With detailed balance with unit sticking on optB88-vdW//rev-vdW-DF2, we obtain for the N₂ adsorbate on Ir(100) (remark: the same calculation in rev-vdW-DF2 missed its lab check on binding energies) a lg(k_des/s⁻¹) at T = 200 °C of 8.6, a lg(k_des/s⁻¹) at T = 300 °C of 9.7 and a lg(k_des/s⁻¹) at T = 400 °C of 10.5.
Calculations on Al(N(CH3)2)2F adsorbed on Al/Ru-terminated RuAl(110) with detailed balance with unit sticking on r²SCAN+rVV10//rev-vdW-DF2 (remark: the same calculation in rev-vdW-DF2 missed its lab check on binding energies; the slab's lower magnetic state isn't used) yield a lg(k_des/s⁻¹) at T = 200 °C of -14.3, a lg(k_des/s⁻¹) at T = 300 °C of -8.4 and a lg(k_des/s⁻¹) at T = 400 °C of -4.3.
With detailed balance with unit sticking on optB88-vdW//rev-vdW-DF2, we obtain for Al(iPr-amd)I2 adsorbed on Al/Cu-terminated η2-CuAl(001) (axes b < c < a) (iPr-amd: N,N'-diisopropylacetamidinate) (remark: the same calculation in rev-vdW-DF2 missed its lab check on binding energies; some starts fell apart, so it may be short-lived) a lg(k_des/s⁻¹) at T = 200 °C of -2.3, a lg(k_des/s⁻¹) at T = 300 °C of 1.5 and a lg(k_des/s⁻¹) at T = 400 °C of 4.2.
With detailed balance with unit sticking on RPBE//rev-vdW-DF2, we obtain for CH3C(CH2)NH2 adsorbed on Ni/Si-terminated NiSi(010) (axes b < a < c) (remark: the same calculation in rev-vdW-DF2 missed its lab check on binding energies) a lg(k_des/s⁻¹) at T = 200 °C of 7.2, a lg(k_des/s⁻¹) at T = 300 °C of 9.3 and a lg(k_des/s⁻¹) at T = 400 °C of 10.7.
Calculations on H2O adsorbed on Al-terminated NiAl(100) with detailed balance with unit sticking on RPBE//rev-vdW-DF2 (remark: the same calculation in rev-vdW-DF2 missed its lab check on binding energies) yield a lg(k_des/s⁻¹) at T = 200 °C of 10.5, a lg(k_des/s⁻¹) at T = 300 °C of 11.3 and a lg(k_des/s⁻¹) at T = 400 °C of 11.8.
With detailed balance with unit sticking on r²SCAN+rVV10//rev-vdW-DF2, we obtain for AlH₂I/D0_23-ZrAl₃(110) (Al-terminated) (remark: the same calculation in rev-vdW-DF2 missed its lab check on binding energies) a lg(k_des/s⁻¹) at T = 200 °C of -9.0, a lg(k_des/s⁻¹) at T = 300 °C of -4.4 and a lg(k_des/s⁻¹) at T = 400 °C of -1.2.
With detailed balance with unit sticking on r²SCAN+rVV10//rev-vdW-DF2, we obtain for cyclo[CH(SiI₃)CHCHCHCH] adsorbed on a Mo/Si-terminated tetragonal MoSi₂(110) slab (remark: the same calculation in rev-vdW-DF2 missed its lab check on binding energies; some starts fell apart, so it may be short-lived) a lg(k_des/s⁻¹) at T = 200 °C of -11.7, a lg(k_des/s⁻¹) at T = 300 °C of -6.5 and a lg(k_des/s⁻¹) at T = 400 °C of -2.9.
Calculations on CH3CHCH2 adsorbed on Al-terminated Ni2Al3(10-11) with detailed balance with unit sticking on rev-vdW-DF2 (remark: this method missed its lab check on binding energies) yield a lg(k_des/s⁻¹) at T = 200 °C of 1.1, a lg(k_des/s⁻¹) at T = 300 °C of 4.0 and a lg(k_des/s⁻¹) at T = 400 °C of 5.9.
Calculations on the CH₂C(OH)CHCO adsorbate on Rh(100) with detailed balance with unit sticking on rev-vdW-DF2 (remark: this method missed its lab check on binding energies) yield a lg(k_des/s⁻¹) at T = 200 °C of -16.8, a lg(k_des/s⁻¹) at T = 300 °C of -10.4 and a lg(k_des/s⁻¹) at T = 400 °C of -5.9.
Calculations on PtF6 adsorbed on Pt(111) with detailed balance with unit sticking on optB88-vdW//rev-vdW-DF2 (remark: the same calculation in rev-vdW-DF2 missed its lab check on binding energies) yield a lg(k_des/s⁻¹) at T = 200 °C of -18.8, a lg(k_des/s⁻¹) at T = 300 °C of -12.6 and a lg(k_des/s⁻¹) at T = 400 °C of -8.3.
Calculations on HN(CH3)2 adsorbed on Al/Cu-terminated θ-CuAl2(101) with detailed balance with unit sticking on optB88-vdW//rev-vdW-DF2 (remark: the same calculation in rev-vdW-DF2 missed its lab check on binding energies) yield a lg(k_des/s⁻¹) at T = 200 °C of 5.2, a lg(k_des/s⁻¹) at T = 300 °C of 7.1 and a lg(k_des/s⁻¹) at T = 400 °C of 8.4.
With detailed balance with unit sticking on RPBE//rev-vdW-DF2, we obtain for CH₃OH* on Si/Ti-terminated Ti₅Si₃(0001) (remark: the same calculation in rev-vdW-DF2 missed its lab check on binding energies; the program warned about an electronic state) a lg(k_des/s⁻¹) at T = 200 °C of 11.4, a lg(k_des/s⁻¹) at T = 300 °C of 12.1 and a lg(k_des/s⁻¹) at T = 400 °C of 12.6.
Calculations on SiH2I2 adsorbed on Si-terminated Mo5Si3(110) with detailed balance with unit sticking on r²SCAN+rVV10//rev-vdW-DF2 (remark: the same calculation in rev-vdW-DF2 missed its lab check on binding energies; some starts fell apart, so it may be short-lived) yield a lg(k_des/s⁻¹) at T = 200 °C of -4.2, a lg(k_des/s⁻¹) at T = 300 °C of -0.4 and a lg(k_des/s⁻¹) at T = 400 °C of 2.2.
Calculations on Si-terminated HfSi(210) (lattice constants b < c < a) with adsorbed HfF₃ with detailed balance with unit sticking on RPBE//rev-vdW-DF2 (remark: the same calculation in rev-vdW-DF2 missed its lab check on binding energies) yield a lg(k_des/s⁻¹) at T = 200 °C of -6.7, a lg(k_des/s⁻¹) at T = 300 °C of -2.5 and a lg(k_des/s⁻¹) at T = 400 °C of 0.4.